DFT results

the gas-phase dissociation Co(vtms)(CO)(NO)⁺ (rearranged) → Co(vtms)(CO)⁺ + NO, vtms: vinyltrimethylsilane by ωB97M-V//ωB97X-D3(BJ) (remark: not checked against measurements; spin-contaminated) → dissociation energy at 0 K 0.82 eV
indium mononitride, O_i, 1 × 10²⁰ cm⁻³ defects in the +1 charge state, 1 unpaired electron each, excluding scattering by free carriers by HSE06 (partly with r2SCAN force constants) + T-matrix and Boltzmann transport (remark: the same calculation in r2SCAN missed its lab check on dopants that give free carriers; the defect's scattering is probably a little low; leaves out scattering by the defect's spin or reorientation; from a small supercell, whose images affect the defect strongly; rough, as an atom is too loosely held to be harmonic) → mean phonon-defect scattering rate from the force-constant change alone (0.5 THz) 0.013 ns⁻¹, mean phonon-defect scattering rate from the force-constant change alone (1 THz) 0.29 ns⁻¹, mean phonon-defect scattering rate from the force-constant change alone (1.5 THz) 2.7 ns⁻¹, mean phonon-defect scattering rate from the force-constant change alone (2 THz) 24 ns⁻¹, mean phonon-defect scattering rate from the force-constant change alone (3 THz) 56 ns⁻¹, mean phonon-defect scattering rate from the force-constant change alone (4 THz) 37 ns⁻¹
Cl atom on Al-terminated θ-CuAl2 (001) in the presence of 19.2 adsorbed H per nm², in-plane cell area 1.46 nm² by RPBE//rev-vdW-DF2 (remark: the same calculation in rev-vdW-DF2 missed its lab check on clean surfaces; the surface itself rearranges) → adsorption energy (negative if bound) -3.14 eV, change in adsorption energy from the clean surface (positive if weaker) 0.44 eV
monoclinic HfO2 [P21/c], Ti on Hf's site next to interstitial N, charge 0, spin 1/2, about C1 symmetry, nucleus: Hf with 6 O at 2.03 to 2.25 Å and 1 N at 2.24 Å, 2.24 Å from the atom with the most spin by DD-PBE0 on HSE06 geometries (remark: hardly checked against measurements for such a metal; this charge is never the stable one; the isotropic part lacks core polarization) → isotropic ¹⁷⁷Hf hyperfine coupling a 17.4 MHz, axial ¹⁷⁷Hf hyperfine coupling b (A∥ = a + 2b) 2.24 MHz
aqueous cleavage of the Si-Si bond of Si(OH)-Si at a corner of a ten-atom cage cut from silicon and capped with H, as on a (111) face (a cluster model of silicon) by HF with H3O⁺, explicit solvation by 3 extra waters, 1 molar etchant in preassociated form, associative channel by ωB97M-V/C-PCM//B3LYP-D4 (remark: this method missed its lab check) → Gibbs energy of the reactant complex relative to the separated reactants (25 °C) 26.3 kJ/mol, Gibbs energy of the first transition state relative to the separated reactants (Si-F forms and H transfer, 25 °C) 89.0 kJ/mol, Gibbs energy of the intermediate relative to the separated reactants (adduct, 25 °C) 82.1 kJ/mol, Gibbs energy of the second transition state relative to the separated reactants (Si-Si breaks and 3 H transfers, 25 °C) 126.9 kJ/mol, Gibbs energy of the product complex relative to the separated reactants (25 °C) -66.4 kJ/mol
atomic I adsorbed on Ru/Si-terminated CsCl-type RuSi(110) precovered with 12.3 F per nm², in-plane cell area 0.97 nm² by rev-vdW-DF2 (remark: the surface itself rearranges; the layer rearranges into a lower form than its reference; the layer has a lower arrangement that the search missed; may include a further rebuilding of the surface) → net Bader charge on the adsorbate -0.05 e, work function change on adsorption -0.31 eV, highest harmonic wavenumber of the adsorbate 121 cm-1
amorphous oxide with a metal composition of In:Ga:Zn = 5:1:3, Zn atom (bonded to 4 O; 3.49 Å from the defect) at an O vacancy holding one H (charge +1; as H on metal; the missing O was bonded to 1 In, 1 Ga and 1 Zn; nearest metals Ga at 1.7 Å, Zn at 1.8 Å, In at 2.3 Å, Zn at 3.4 Å and In at 3.5 Å) by DFT-r2SCAN (remark: not checked against measurements; a learned potential made the glass; without the cell's charged background, about 0.2 eV higher per unit of positive charge; with the core hole its sign may differ) → initial-state Zn 1s binding-energy shift (relative to its element's mean in the defect-free film) 0.40 eV, initial-state Zn 1s binding-energy shift (relative to the same atom without the defect) 0.01 eV
bare Ru(0001), band of the skeletal bend at Ru bonded to C and 9 Ru (mixed with the skeletal bend at CH bonded to two C, Pt and Ru; skeletal bend at C bonded to three C and Pt; one mode per cell) at the reacting site after the step Pt(MeCp)Me3 → C9H15Pt* + H* (Pt(MeCp)Me3 dissociates at a C-H bond of the ring's methyl), 1.0 nm² cell by DFT-PBEsol (remark: not checked against measurements; the product may have lower forms) → infrared intensity (per cell, field normal to the surface) 4.0 km/mol